Computed values

We ran rev-vdW-DF2 on the conversion of adsorbed W(CH3)2 and adsorbed hydrogen into adsorbed W(CH3) and adsorbed CH4 on W(110) (remark: this method missed its lab check) and found that its E_act vs. separately adsorbed reactants is 1.99 eV.
When the reaction MoCl5* + B* → MoCl4* + BCl* on Mo(110) is calculated with RPBE//rev-vdW-DF2 (remark: a lower path, on which other bonds change too, may exist; only an estimate, as no saddle converged), the E_act vs. separately adsorbed reactants is 0.73 eV.
We ran r2SCAN+rVV10//rev-vdW-DF2 on SiN(CH3)2* + H* → HN(CH3)2* + Si* on NbSi2 (10-12), Si-terminated surface (remark: the same calculation in rev-vdW-DF2 missed its lab check; the saddle is only one stage's, and another may be higher; DFT didn't follow the whole path) and found that its E_act vs. separately adsorbed reactants is 1.46 eV.
When the conversion of adsorbed CH3 and adsorbed oxygen into adsorbed CH2 and adsorbed OH on Cu(111) is calculated with optB88-vdW//rev-vdW-DF2 (remark: the same calculation in rev-vdW-DF2 missed its lab check), the E_act vs. separately adsorbed reactants is 1.19 eV.
We ran r2SCAN+rVV10//rev-vdW-DF2 on the conversion of adsorbed CH2CHC(CCH)CHC and adsorbed oxygen into adsorbed CHCHC(CCH)CHC and adsorbed OH on Ru(10-15) (remark: the same calculation in rev-vdW-DF2 missed its lab check) and found that its E_act vs. separately adsorbed reactants is 1.80 eV.
When the Sc(CH3)I2 + H → ScI2 + CH4 reaction with all species adsorbed on Al/Sc-terminated Al3Sc(111) is calculated with r2SCAN+rVV10//rev-vdW-DF2 (remark: the same calculation in rev-vdW-DF2 missed its lab check; the saddle is only one stage's, and another may be higher; DFT didn't follow the whole path), the E_act vs. separately adsorbed reactants is 0.89 eV.
We ran optB88-vdW//rev-vdW-DF2 on the reaction TiI4* + SiH3* → TiI3* + SiH3I* on Si-terminated TiSi(210) (axes b < c < a) (remark: the same calculation in rev-vdW-DF2 missed its lab check; close to its periodic image, so may depend on the cell's size) and found that its E_act vs. separately adsorbed reactants is 0.37 eV.
When the reaction HI* + O* → OH* + I* on Al-terminated γ-TiAl(110) is calculated with r2SCAN+rVV10//rev-vdW-DF2 (remark: the same calculation in rev-vdW-DF2 missed its lab check; the slab's lower magnetic state isn't used), the E_act vs. separately adsorbed reactants is 0.09 eV.